Cohesive energy, by material and method

GeF2 (P212121). Calculations give 4.15 eV/atom with r²SCAN+rVV10 and 4.05 eV/atom with DFT (r2SCAN). In the lab it is 4.19 eV per atom (heats of formation).

Cr23C6 (Fm-3m). Calculations give 4.5 eV/atom with r²SCAN+rVV10 and 4.25 eV/atom with DFT (r2SCAN). Measurements give 5.02 eV per atom (cubic, atomization energy from thermochemical data at 298 K).

rock-salt MnO (Fm-3m). Calculations give 4.44 eV/atom with RPA, on the r²SCAN+U structure, 5.07 eV/atom with r²SCAN+rVV10 and 4.91 eV/atom with DFT (r2SCAN). In the lab it is 915.1 kJ/mol, or 4.742 eV per atom (298.15 K, atomisation enthalpy at 298 K).

alpha-SnO (P4/nmm). Calculations give 4.41 eV/atom with DFT (r2SCAN), 4.58 eV/atom with r²SCAN+rVV10, 4.41 eV/atom with DFT (PBE), 4.51 eV/atom with AFQMC, on the r²SCAN structure and 4.29 eV/atom with RPA, on the r²SCAN+rVV10 structure. Measurements give 833 kJ/mol, or 4.32 eV per atom (heats of formation), 837.1 kJ/mol, or 4.338 eV per atom (atomisation enthalpy at 298 K), 4.3 eV per atom (heat of atomization of crystalline solid) and 4.3188 eV per atom (tetragonal, 0 K).

CdI2-type MgBr2 (P-3m1). Calculations give 3.29 eV/atom with r²SCAN+rVV10. Measurements give 222.9 kcal/mol, or 3.222 eV per atom.

rock-salt CrN (Fm-3m). Calculations give 4.83 eV/atom with RPA, on the r²SCAN structure, 5.2 eV/atom with r²SCAN+rVV10, 4.83 eV/atom with the RPA on formation and cohesion (on r²SCAN's orbitals) and 5 eV/atom with DFT (r2SCAN). Experiment gives 5.14 eV per atom (NaCl type) and 5.15 eV per atom (rock-salt).

gamma-CuBr (F-43m). Calculations give 2.67 eV/atom with the RPA on formation and cohesion (on r²SCAN's orbitals), 2.94 eV/atom with DFT (r2SCAN), 2.99 eV/atom with AFQMC on cohesion (with the RPA's size correction), 2.69 eV/atom with DFT (PBE) and 3.11 eV/atom with r²SCAN+rVV10. Measurements give 135 kcal/mol, or 2.93 eV per atom (thermochemical cycle) and 2.9 eV per atom.

antifluorite Na2Te. Calculations give 2.69 eV/atom with r²SCAN+rVV10, 2.6 eV/atom with DFT (r2SCAN), 2.47 eV/atom with DFT (PBE), 2.67 eV/atom with AFQMC, on the r²SCAN+rVV10 structure and 2.69 eV/atom with diffusion Monte Carlo, on the r²SCAN+rVV10 structure. Experiment gives 2.52 eV per atom (heats of formation).

Ir2S3 (Pbcn). Calculations give 5.4 eV/atom with r²SCAN+rVV10, 4.89 eV/atom with diffusion Monte Carlo, on the r²SCAN structure, 4.98 eV/atom with RPA, on the r²SCAN structure and 5.13 eV/atom with DFT (r2SCAN). In the lab it is 5.06 eV per atom.

claudetite As2O3. Calculations give 4.12 eV/atom with DFT (r2SCAN). In the lab it is 4.1007 eV per atom (claudetite, 0 K).

orthorhombic Na2CrO4 (Cmcm). Calculations give 4.65 eV/atom with DFT (PBE). Experiment gives 2950.1 kJ/mol, or 4.368 eV per atom (enthalpy of atomisation at 298.15 K).

rock-salt AgF (Fm-3m). Calculations give 2.76 eV/atom with RPA, on the r²SCAN structure, 2.77 eV/atom with DFT (PBE), 3.17 eV/atom with r²SCAN+rVV10, 3.01 eV/atom with DFT (r2SCAN) and 2.75 eV/atom with the RPA on formation and cohesion (on r²SCAN's orbitals). Measurements give 571 kJ/mol, or 2.96 eV per atom (heats of formation).

Tl2O3 (Ia-3). Calculations give 3.32 eV/atom with DFT (r2SCAN) and 3.49 eV/atom with r²SCAN+rVV10. Measurements give 3.12 eV per atom (heats of formation).

gray Se. Calculations give 2.62 eV/atom with DFT (PBE), 2.7 eV/atom with r²SCAN+rVV10 and 2.53 eV/atom with DFT (r2SCAN). Experiment gives 227.1 kJ/mol, or 2.354 eV per atom (atomisation enthalpy at 298 K), 56.7 kcal/mol, or 2.46 eV per atom and 227 kJ/mol, or 2.35 eV per atom (atomisation energy).

CoCl2 (R-3m). Calculations give 3.24 eV/atom with DFT (PBE). Experiment gives 3.42 eV per atom (heats of formation) and 3.47 eV per atom.

CsCl-type TlBr. Calculations give 2.68 eV/atom with RPA, on the r²SCAN+rVV10 structure, 2.87 eV/atom with r²SCAN+rVV10, 2.83 eV/atom with AFQMC on cohesion (with the RPA's size correction), 2.68 eV/atom with DFT (r2SCAN) and 2.53 eV/atom with DFT (PBE). Measurements give 2.4 eV per atom.